DFT results

P at the Ir(111)/TiN(111) coincidence interface with Ti-terminated TiN, solute coverage 1 atom per 1.02 nm², 16:13 coincidence cell, 13.9° rotation, TiN strained 0.8% and 0.8%
functional: PBEsol
remark: the same calculation in r2SCAN missed its lab check; an idealized interface, with no sites tried inside the TiN; the conductor would break within itself first
Rice-Wang change in the work of separation per solute atom (negative if embrittling) (solute on the Ir fracture surface): -2.26 eV

N at the Σ11 (113)[1-10] symmetric tilt grain boundary in fcc Rh, one solute atom per 0.84 nm²
functional: PBEsol
remark: only its sign in r2SCAN was checked against measurements
Rice-Wang change in the work of separation per solute atom (negative if embrittling) (solute at its most stable site on either fracture surface): -1.82 eV

S substituting for Ni at the coincidence interface of NiAl(110) with two sheets of graphene, area per solute 1.04 nm², commensurate at 9:20 surface cells, twist angle of 30°, in-plane strains of 0.8% and -1.2% in the graphene
functional: r2SCAN+rVV10
remark: the same calculation in r2SCAN missed its lab check; an idealized interface, with no sites tried inside the graphene
Rice-Wang change in the work of separation per solute atom (negative if embrittling) (solute on the NiAl fracture surface): -0.41 eV
change in the work of separation per area (solute on the NiAl fracture surface): -0.06 J/m²

W_Cu at the (101)[010] symmetric tilt grain boundary in θ-CuAl2, one impurity atom per 0.92 nm²
functional: r2SCAN
remark: not checked against measurements; a lower structure of the clean boundary exists
Rice-Wang change in the work of separation per solute atom (negative if embrittling) (solute left where the cleavage finds it): 0.50 eV
change in the work of separation per area (solute left where the cleavage finds it): 0.09 J/m²
free-surface segregation energy from a substitutional site in bulk CuAl2 (negative if bound) (solute left where the cleavage finds it): 0.37 eV

W substituting for Ir at the Σ3 (112)[1-10] symmetric tilt grain boundary in CsCl-type IrAl, one solute atom per 0.88 nm²
functional: PBEsol
remark: not checked against measurements
Rice-Wang change in the work of separation per solute atom (negative if embrittling) (solute at its most stable site on either fracture surface): 0.40 eV

Sn at the coincidence interface of Cu(111) with Ru(0001), one solute atom per 0.72 nm², matched at 13:12 surface cells, rotated by 16.1°, Ru strained by -2.7% and -2.7%
functional: PBEsol
remark: the same calculation in r2SCAN missed its lab check; an idealized interface, with no sites tried inside the Ru; the conductor would break within itself first
Rice-Wang change in the work of separation per solute atom (negative if embrittling) (solute on the Ru fracture surface): -1.02 eV

Si at the Σ5 (001) twist grain boundary in bcc Mo, one solute atom per 0.99 nm²
functional: r2SCAN
remark: only its sign was checked against measurements
Rice-Wang change in the work of separation per solute atom (negative if embrittling) (solute at its most stable site on either fracture surface): -0.90 eV
change in the work of separation per area (solute at its most stable site on either fracture surface): -0.15 J/m²

H interstitial solute at the (110) TB in MnP-type NiSi, one impurity atom per 0.68 nm²
functional: r2SCAN
remark: not checked against measurements; the fracture surfaces are metastable
Rice-Wang change in the work of separation per solute atom (negative if embrittling) (solute left where the cleavage finds it): -1.34 eV
change in the work of separation per area (solute left where the cleavage finds it): -0.32 J/m²
free-surface segregation energy from an interstitial site in bulk NiSi (negative if bound) (solute left where the cleavage finds it): -1.40 eV

W_Rh at the Σ3 (111)[1-10] STGB in CsCl-type RhAl, one impurity atom per 0.61 nm²
functional: PBEsol
remark: not checked against measurements; the fracture surfaces are metastable
Rice-Wang change in the work of separation per solute atom (negative if embrittling) (solute left where the cleavage finds it): 0.90 eV

tetragonal-phase WSi2(110) / TiN(111) (Ti-terminated) coincidence interface containing interstitial N, solute coverage 1 atom per 0.71 nm², 4:9 coincidence cell, 0.2° rotation, TiN strained 1.2% and 0.4%
functional: PBEsol
remark: the same calculation in r2SCAN missed its lab check; an idealized interface, with no sites tried inside the TiN; the conductor would break within itself first
Rice-Wang change in the work of separation per solute atom (negative if embrittling) (solute on the TiN fracture surface): -1.78 eV

interstitial F at the Si-terminated CoSi2(111)/N-terminated WC-type TaN(0001) coincidence interface, solute coverage 1 atom per 0.86 nm², 7:12 coincidence cell, 10.9° rotation, TaN strained -2.2% and -2.2%
functional: RPBE
remark: the same calculation in r2SCAN missed its lab check; an idealized interface, with no sites tried inside the TaN; a lower structure may exist; the clean interface may be only metastable; the fracture surfaces are metastable; the conductor would break within itself first
Rice-Wang change in the work of separation per solute atom (negative if embrittling) (solute on the CoSi2 fracture surface): -1.38 eV

In at the (10-12)[1-210] symmetric tilt grain boundary of hcp Ru, one impurity atom per 0.69 nm²
functional: PBEsol
remark: only its sign in r2SCAN was checked against measurements
Rice-Wang change in the work of separation per solute atom (negative if embrittling) (solute left where the cleavage finds it): -0.78 eV